Calculated properties

[r²SCAN+U+rVV10] YbFe(OH)2Cl2 (space group Cm): magnetisation = 0.41 T, spin polarisation at Fermi level = -99 %
[r²SCAN+U] monoclinic Ba2CuMgCr2F14 (space group C2/c): magnetisation = 0.22 T
[r²SCAN+U] triclinic EuNp(PO4)2 (space group P-1): magnetisation = 0.80 T, spin polarisation at Fermi level = 100 %
[r²SCAN+U] orthorhombic Fe4O3F5 (space group Cmcm): magnetisation = 0.086 T